First-principles data

Compound	Space group	Case	Theory	Remark	Result	expt.
tetragonal Hg₂SiTe₄	I4̄2m, #121	-	r²SCAN	-	formation enthalpy -0.16 eV atom⁻¹	-
hexagonal delafossite CuScO₂	-	point defect Si_O, 1/16 substitution	PBEsol	-	substitutional energy 6.82 eV	-
MoAl	P4/nmm	(100) surface, 4.8 Å film	PBEsol	-	electronic DOS in a window of about ±0.2 eV centered on the Fermi energy 0.848 states/eV per atom	-
monoclinic Pt₃HfS₈	C2/m, #12	two-dimensional structure, 1 layer thick	HISS	-	ionisation energy 7.23 eV	-
monoclinic GaNa₄I₅(010) surface	C2/m, #12	9.1 Å thick film	r²SCAN	-	computed electronic band gap 3.38 eV	-
tetragonal PtRu(110) surface	P4/mmm, #123	7.6 Å thick film	r²SCAN+rVV10	-	electronic DOS in a window of about ±0.2 eV centered on the Fermi energy 1.483 states/eV per atom	-
chalcopyrite zinc silicon arsenide	I4̄2d, #122	vanadium incorporated on the Si sublattice, 1/8 substitution	r²SCAN+rVV10	-	computed largest spacing between adjacent energy levels near the Fermi level 0.270 eV; computed E_gap (HOMO-LUMO) 0.212 eV	undoped ZnSiAs2 (chalcopyrite, I-42d): band gap = 1.7 eV (300 K, direct)
orthorhombic ordered InP₀.₅Sb₀.₅	Amm2, #38	-	HSE06	doubtful: it includes the strain energy of another functional's geometry	formation enthalpy 0.05 eV atom⁻¹	-
triclinic GaAuTe₃(010) surface	P1̄, #2	12.8 Å thick film	r²SCAN	doubtful: it includes the strain energy of another functional's geometry	surface formation energy 0.19 J m⁻²	-
orthorhombic AlB₇Sb₈	Imm2, #44	-	HSEsol	-	computed electronic band gap 0.85 eV	-
orthorhombic In₄AuPdSr₂(010) surface	Amm2, #38	4.6 Å thick film	HSE06	-	computed electronic band gap 0.00 eV	-
orthorhombic ordered In₀.₅Ga₀.₅Se	Pmm2, #25	-	PBEsol+D3(BJ)	-	computed electronic band gap 0.57 eV	-
CaCoSi	P4/nmm	-	r²SCAN+rVV10	-	average volume per atom 18.7 Å³ per atom	-
FePt3	P63/mmc	neutral Pt vacancy, 24-atom cell	HSE06	doubtful	net spin magnetisation per cell 29.9 μ_B	-
RbLiZnO2	I-4m2	(100) surface, 5.2 Å film	HISS	-	electron affinity (EA) 1.91 eV	-
rhombohedral PdCoO₃	R3̄, #148	point defect Oᵢ⁰, 40-atom supercell	LDA	-	electronic DOS in a window of about ±0.4 eV centered on the Fermi energy 0.658 states/eV per atom	-
orthorhombic Ga₄Au₃Sr₂Sb	C222, #21	point defect In_Ga (site 1 of 3), 1/12 substitution	r²SCAN	-	substitutional energy 0.06 eV	-
In₈Te₂Se₃S₃	-	point defect N_Se (site 3 of 3) in a sheet, 1/6 substitution	r²SCAN+rVV10	doubtful	electron affinity (EA) 5.06 eV	-
Cu2CoGeS4	I-42m	Ga substituting for Ge, 1 in 4	r²SCAN+rVV10	not the ground state; doubtful: the moment doesn't fit the electron count, so bands are partly filled on this k-mesh	net spin magnetisation per cell 11.77 μ_B; max. atomic spin moment ms 2.315 μ_B	-
trigonal PbBAsO₅	P3₁, #144	point defect Bᵢ⁰, 24-atom supercell	LAK	-	net spin magnetisation per cell 1 μ_B; max. atomic spin moment ms 0.292 μ_B	-
orthorhombic Zn₃Y₃InMg₂	Amm2, #38	-	r²SCAN	-	average bond length from In to its 12 closest atoms 3.140 Å	-
tetragonal AgCo₂S₄	I4₁/amd, #141	-	PBEsol+DMFT	-	max. long-lived d moment (PM state) 0.057 μ_B; largest instantaneous d-shell moment m_inst 1.308 μ_B	-
SnGe2SiO8	P2/m	-	PBEsol	doubtful: the cell and its end members may not have kept one structure	E_mix (ref. Ge₃SiO₈ and Sn₃SiO₈, both P2/m) 30.51 meV atom⁻¹	-
monoclinic InBi₂S₄I	C2/m, #12	point defect As_S (next to 1 Bi and 2 In), 1/24 substitution	r²SCAN	-	lattice parameter a 12.85 Å; b 3.967 Å; unit-cell edge length c 9.716 Å; mean dopant-site bond length (CN = 3) 2.816 Å; relative change in volume per atom -0.131 %	-